Calculated properties

NbWSSe3 (P3m1), neutral tungsten on the selenium site (site 2 of 3), periodic cell with 24 atoms | vdW-DF2 | N(E) within ~0.4 eV of E_F 0.440 states/eV per atom
NiAs-type chromium antimonide | DFT-r2SCAN | N(E) within ~0.4 eV of E_F 0.415 states/eV per atom | spin polarisation near the Fermi level 64.39 % | largest on-site spin moment 3.338 μB; vs experiment: ordered moment 2.8 μB (NiAs type, for Cr, neutron diffraction)
NiRuSi4 (P4/mmm) | optB88-vdW (remark: doubtful) | N(E) within ~0.4 eV of E_F 0.363 states/eV per atom
BiGaTe3 (C2/m) | DFT-r2SCAN | N(E) within ~0.4 eV of E_F 0.438 states/eV per atom
ordered Ge0.4Sn0.6 (C2/m) | DFT-r2SCAN | N(E) within ~0.4 eV of E_F 0.142 states/eV per atom
IrPtCo2Ni4Si8 (Cm) | DFT-PBEsol | N(E) within ~0.4 eV of E_F 0.308 states/eV per atom | IrCoNi2Si4–PtCoNi2Si4 mixing energy (Pm endmembers as reference) -0.201 meV/atom
CoNi2Si6 (P-3m1), neutral silicon on the nickel site, periodic cell with 36 atoms | DFT (LDA) | N(E) within ~0.4 eV of E_F 0.279 states/eV per atom
ScCoSi (Pnma) | DFT (LDA) | N(E) within ~0.4 eV of E_F 0.541 states/eV per atom
Nb4InC3 (P6_3/mmc) | DFT-PBEsol | N(E) within ~0.4 eV of E_F 0.272 states/eV per atom
ordered Hf0.5Zr0.5N (P4/mmm), substitutional tungsten impurity at the zirconium site, doped at 1 in 8, biaxially strained by -0.8% in the (001) plane | DFT (LDA) (remark: doubtful) | N(E) within ~0.4 eV of E_F 0.307 states/eV per atom
Ti2CoNiSi2 (Pmn2_1), neutral silicon vacancy (next to 1 Co, 3 Ni and 5 Ti), periodic cell with 24 atoms | DFT-PBEsol (remark: doubtful: the average over energy may be far from the value at the Fermi level itself, and can even change the other way) | N(E) within ~0.4 eV of E_F 0.817 states/eV per atom
CoNi2Al3 (P-3m1) | optB88-vdW | N(E) within ~0.4 eV of E_F 0.584 states/eV per atom
ordered HfSe0.5Te1.5 (P3m1) | DFT-PBE | N(E) within ~0.4 eV of E_F 0.341 states/eV per atom
WTiSiGe (Pmm2) | DFT-r2SCAN | N(E) within ~0.4 eV of E_F 0.409 states/eV per atom
TiPt2Se6 (P-3m1) | PBE+D3(BJ) | N(E) within ~0.4 eV of E_F 0.296 states/eV per atom
Hf4ZrTi2IrSi8 (Pm), substitutional sodium impurity at the hafnium site (site 3 of 4), x_Na = 25% | vdW-DF-cx | N(E) within ~0.4 eV of E_F 0.398 states/eV per atom